Calculated properties

Task: estimate the HSE06 result for the lanthanum–gallium complex (La_Al–Ga_Al) in α-aluminum oxide (charge +2, spin 1, about C1 symmetry, nucleus: La with 10 O at 2.14 to 3.01 Å, part of the defect, 4.19 Å from the atom with the most spin) (remark: the isotropic part lacks core polarization).
Answer: isotropic HFCC for lanthanum-139 60.0 MHz and b(¹³⁹La) (A∥ = a_iso + 2b) 20.7 MHz

Task: estimate the r²SCAN on HSE06 geometries result for La on Hf's site next to interstitial Li in monoclinic HfO2 in P21/c (charge +2, spin 1, about C1 symmetry, nucleus: La with 7 O at 2.29 to 2.44 Å, part of the defect, 2.38 Å from the atom with the most spin) (remark: the isotropic part lacks core polarization).
Answer: isotropic HFCC for lanthanum-139 102 MHz and b(¹³⁹La) (A∥ = a_iso + 2b) -18.5 MHz

Task: estimate the r²SCAN on HSE06 geometries result for the nitrogen–lanthanum complex (N_O–La_Zr) in zircon-type ZrSiO4 (charge 0, spin 1, about Cs symmetry, nucleus: La with 7 O at 2.30 to 2.47 Å and 1 N at 2.67 Å, part of the defect, 2.67 Å from the atom with the most spin) (remark: the ground state is unsure; the isotropic part lacks core polarization).
Answer: isotropic HFCC for lanthanum-139 20.9 MHz and b(¹³⁹La) (A∥ = a_iso + 2b) 19.5 MHz

Task: estimate the PBEsol on HSE06 geometries result for the strontium–aluminum complex (Sr_La–Al_La) in hexagonal lanthana (charge 0, spin 1/2, about C1 symmetry, nucleus: La with 7 O at 2.36 to 2.78 Å, 2.71 Å from the atom with the most spin) (remark: a lower, rearranged state exists; the isotropic part lacks core polarization).
Answer: isotropic HFCC for lanthanum-139 -10.5 MHz and b(¹³⁹La) (A∥ = a_iso + 2b) -1.19 MHz

Task: estimate the r²SCAN on HSE06 geometries result for La on Hf's site next to a vacancy of O in HfSiO4 in I41/amd (charge 0, spin 1/2, about Cs symmetry, nucleus: La with 7 O at 2.30 to 2.46 Å, part of the defect, 3.57 Å from the atom with the most spin) (remark: this charge is never the stable one; the isotropic part lacks core polarization).
Answer: isotropic HFCC for lanthanum-139 133 MHz and b(¹³⁹La) (A∥ = a_iso + 2b) 31.0 MHz